Calculated properties

## Al5Ag3 (P-6m2)
HSE06 results
cell volume per atom: 16.7 Å³ per atom

## sanmartinite (zinc tungsten oxide), uniaxially strained by +2.4% along [001]
evGW0@r2SCAN results
calculated E_g (direct): 4.928 eV

## TaCoSi (F-43m)
AM05 results
K_0: 216 GPa

## CaAg2Ge2 (I4/mmm), +1% uniaxial strain along [110]
GGA-PBEsol results
wavenumber of the lowest-lying optical phonon at the Brillouin zone centre (negative if imaginary): 60.25 cm⁻¹

## Nb2CuSb3 (P-4m2)
LDA results
formation energy per atom: -0.17 eV/atom

## IrNaAg2H6 (Fm-3m)
GW (G₀W₀@HSE06) results
calculated band gap: 4.63 eV

## tungsten aluminium boride (WAlB) (Cmcm)
optPBE-vdW results
electronic DOS in a window of about ±0.2 eV centered on the Fermi energy: 0.217 states/eV per atom

## Y2La3Cd (P4/mmm)
GGA-PBEsol results
K_0: 37 GPa

## Al2In3As3Sb2 (R3m), (10-10) in-plane biaxial strain of +1.5%
MACE-MPA-0 (machine-learned potential) results
cell volume per atom: 30.1 Å³ per atom

## Nb2CSb (R-3m)
PET-OMat-S (machine-learned potential) results
formation energy per atom: -0.40 eV/atom

## ThCaCs2Se4 (P2/m)
r²SCAN results
ρ_calc: 5.106 g/cc
average nearest-neighbour interatomic distance: 3.106 Å
a-axis lattice constant: 7.530 Å
b lattice parameter: 4.409 Å
unit-cell edge length c: 8.742 Å
lattice parameter β (conventional cell): 106.9 °

## ZnCaF5 (C2/c), in the unit cell of SrZnF5
GGA-PBEsol results
remark: without LO-TO splitting
highest-frequency Γ mode without LO–TO splitting: 488 cm⁻¹

## Sn3TeSe5 (R3)
optPBE-vdW results
cell volume per atom: 28.9 Å³ per atom

## LiTiPtGa (F-43m)
r²SCAN results
cell volume per atom: 14.2 Å³ per atom

## Cu2B2S3Se (C2), (001) in-plane biaxial strain of +2%
PET-OMat-S (machine-learned potential) results
strain energy: 6.943 meV/atom
mean in-plane stress σ_∥ (positive = tensile): 3.640 GPa

## Mn3Si (Pm-3m)
r²SCAN results
electronic DOS in a window of about ±0.2 eV centered on the Fermi energy: 0.811 states/eV per atom
avg. Fermi velocity v_F: 1.949 10⁵ m/s
spin polarization around the Fermi energy: -53.31 %
largest single-site spin moment (m_max): 2.499 Bohr magnetons
experiment: Mn3Si (Heusler type, Fm-3m): ordered moment 0.2 μB (for Mn, Mn II site, approximate)

## AlAuSe2 (P42/m)
LDA results
electron band mass: 0.39 mₑ

## Sr4AsSe2I (P2/m)
TASK results
electron band mass: 0.42 mₑ

## CdZnSn2As4 (I-4), at 4.5 GPa
r2SCAN0 results
calculated E_g (direct): 1.689 eV

## Sn3NiHf2 (R-3m)
PET-OMat-S (machine-learned potential) results
C44: 36.27 GPa
Poisson's ratio from the Hill-averaged bulk and shear moduli: 0.334
aggregate compressional wave velocity V_P: 3.754 km/s
S-wave velocity of the polycrystalline material: 1.874 km/s
Debye temperature derived from elastic moduli: 229.1 K

## Mg3V2O8 (Cmce)
r²SCAN results
remark: without LO-TO splitting
highest-frequency Γ mode without LO–TO splitting: 925 cm⁻¹

## Ruddlesden–Popper Ti3Sr4O10, (001) in-plane biaxial strain of +1%
r2SCAN+D3(BJ) results
strain energy: 2.597 meV/atom
mean in-plane stress σ_∥ (positive = tensile): 3.260 GPa

## TaZrScO6 (P42nm), +2.4% biaxial strain in (001), no Poisson relaxation
r2SCAN+rVV10 results
strain energy: 18.96 meV/atom
mean in-plane stress σ_∥ (positive = tensile): 9.858 GPa

## AuKS (Cmcm)
GGA-PBEsol results
calculated band gap: 1.93 eV